Computed values

Within TASK, near-interfacial V_O in an amorphous HfO2/InGa3Zn2O8 bilayer, both layers amorphous (z = 2.5 Å into a-InGa3Zn2O8 (z = 0 at interface 1), bonding neighbors: 2 Ga, 1 In) (remark: one site in one model; the glass itself may hold the carrier; includes a wider rearrangement of the stack; a lower structure may be missing; the same calculation in HSE06 missed its lab check) is found to have a transition level above valence band of amorphous InGa3Zn2O8 (+2/0) of 2.03 eV. O_i near the a-Al2O3/a-InGa3Zn2O8 interface (2.9 Å from interface 2 in a-Al2O3, bonded to 2 O for q = +2 and to 3 Al for q = -2) was studied in HISS (remark: one site in one model; the same calculation in HSE06 missed its lab check), where its transition level above valence band of amorphous InGa3Zn2O8 (+1/0) equals 2.20 eV.